First-principles data

PET-OMat-S (machine-learned potential) predicts that a Zn-on-B substitution (site 1 of 5) in MgB₇ (Imma) (1 in 28) has a substitutional energy of 3.4 eV.

hybrid DFT (HSE06) predicts that a vanadium-on-Cr substitution in Cr₄AgZnS₈ (F4̄3m) (25% V) has a cell spin magnetic moment of 10 μ_B and a maximum spin magnetic moment on a single atom of 2.912 μ_B.

DFT (r2SCAN) gives Ta₂W₃C₅ (P6̄m2) a N(E) within ~0.4 eV of EF of 0.402 states/eV per atom.

DFT (r2SCAN) predicts that the (110) surface of Y4Ag3Zn (P4/mmm) (5.0 Å film) has a mean NN distance of 2.930 Å, a vertical distance between the film's topmost and bottommost nuclei of 2.589 Å and a minimum atomic pair distance r_min of 2.915 Å.

hybrid DFT (HSE06) predicts that a (101̄0)-oriented beta-Cr₂N surface (P3̄1m) (8.2 Å film) has a calculated VBM–CBM gap of 0.0 eV. Experimentally, bulk Cr2N (P-31m) has a band gap of 0 eV (metallic, no gap).

DFT-PBEsol gives MgMnPd₆ (I4mm) a mean atomic volume of 15 A^3/atom.

DFT (r2SCAN) predicts that a (1 1 0)-oriented Zr₄WZn₃ surface (P4/mmm) (7.1 Å film) has a mean NN distance of 2.817 Å, a vertical distance between the film's topmost and bottommost nuclei of 4.921 Å and a minimum atomic pair distance r_min of 2.750 Å.

DFT (r2SCAN) predicts that NaSmSe₂ (R3̄m) (remark: doubtful: it includes the strain energy of another functional's geometry) has a formation enthalpy of -1.8 eV per atom.

LDA (VWN) gives ScPt5As (P4/mmm) a calculated VBM–CBM gap of 0.0 eV.

r2SCAN+SOC gives a (112̄0)-oriented Ba₂MgAu surface (R3m) (14.2 Å film) a calculated VBM–CBM gap of 0.0 eV.

r2SCAN+D3(BJ)-ATM gives a Se-on-As substitution in KLi₂As (R3̄m) (1 in 16) (remark: doubtful) a substitutional energy of -0.5 eV.

DFT (r2SCAN) predicts that an O-on-Br substitution in a sheet of RhTeBr (1 in 12) has a cell spin magnetic moment of 1 μ_B and a maximum spin magnetic moment on a single atom of 0.471 μ_B.

hybrid DFT (HSE06) predicts that a Ni-on-Sb substitution (3-fold site) in Sb₄Te₃ (R3̄m) (1 in 16) has a calculated HOMO-LUMO energy gap ΔEHL of 0.000 eV.

PET-OMat-S (machine-learned potential) gives a (1 0 0)-oriented Fe₂Pd₈Sb surface (C2/m) (20.0 Å film) a surface energy per unit area of 1.7 J/m2.

DFT-PBEsol predicts that a (3 1 1)-oriented γ′-TiCo₃ surface (6.4 Å film) has a magnetic moment per atom of 0.8 μ_B/atom.

DFT-PBEsol gives a neutral Ga monovacancy in HfCo₂Ga (P6₃/mmc) (32-atom cell) a N(E) within ~0.4 eV of EF of 1.128 states/eV per atom, a degree of spin polarisation around EF of -24.79 %, a cell spin magnetic moment of 5.678 μ_B and a maximum spin magnetic moment on a single atom of 0.666 μ_B.

DFT (r2SCAN) gives a (1 1 0)-oriented CoNiAs surface (F4̄3m) (5.7 Å film) a calculated VBM–CBM gap of 0.0 eV.

PET-OMat-S (machine-learned potential) gives a neutral Pt-on-Fe antisite in Fe4Pt3Pd (P4/mmm) (32-atom cell, from the pure elements) an energy of formation of 0.1 eV.

DFT (LDA) gives the (110) surface of Ga2NP (Pmc21) (6.1 Å film) an E_vac − E_CBM of 4.0 eV.

MS-B86bl gives CsRbC₂O₂ (Cmcm) a formation enthalpy of -0.8 eV per atom.

SevenNet-0 (machine-learned potential) predicts that Sc₂Mn₃Zn₂Cd₂ (Fmm2) has a formation enthalpy of -0.1 eV per atom.

GW (G0W0@r2SCAN) gives MgIn₂Se₄ (I4̄) a calculated largest Eg near the Fermi energy of 2.498 eV and a calculated HOMO-LUMO energy gap ΔEHL of 2.498 eV.

DFT-PBEsol predicts that a Co-on-Ni substitution (site 4 of 6) in Mn₄FeNi₁₅ (P4/mmm) (6.67% Co) has a N(E) within ~0.4 eV of EF of 1.071 states/eV per atom, a degree of spin polarisation around EF of 7.71 %, a cell spin magnetic moment of 23.32 μ_B and a maximum spin magnetic moment on a single atom of 3.126 μ_B.

r2SCAN+rVV10 gives KHfO₃ (C2/m) a calculated VBM–CBM gap of 4.3 eV.

DFT-PBEsol gives a Cr-on-Mo substitution (next to 3 S and 3 Se) in WMo₃S₄Se₄ (Imm2) (1 in 6) a calculated largest Eg near the Fermi energy of 0.649 eV and a calculated HOMO-LUMO energy gap ΔEHL of 0.649 eV.

hybrid DFT (HSE06) predicts that the (010) surface of La2YIn3Te6 (C2/m) (20.0 Å film) has a calculated Eg^dir of 1.044 eV.

hybrid DFT (HSE06) gives the (110) surface of Ba3Pd2Ge4 (C2/m) (15.9 Å film) a N(E) within ~0.2 eV of EF of 0.417 states/eV per atom.

BEEF-vdW gives a H-on-O substitution (6-fold site) in BaNb₄O₆ (P4/mmm) (1 in 24) a N(E) within ~0.4 eV of EF of 0.261 states/eV per atom.

OFR2 predicts that a Ge-on-Ir substitution (site 1 of 2) in TaIr (Pmma) (1 in 12) has a substitutional energy of 1.2 eV.

DFT (r2SCAN) predicts that Ni2Pd4Ge3 (Amm2) has a formation enthalpy of -0.4 eV per atom.

hybrid DFT (HSE06) gives a neutral Ba-on-Cu antisite defect in Ba₂CuO₂F₂ (I4/mmm) (35-atom cell, from the pure elements) (remark: doubtful: it includes the strain energy of another functional's geometry) an energy of formation of -0.2 eV.

DFT-PBEsol predicts that a neutral H interstitial defect in Ag₄CuIn (Cm) (36-atom cell) has a N(E) within ~0.4 eV of EF of 0.263 states/eV per atom.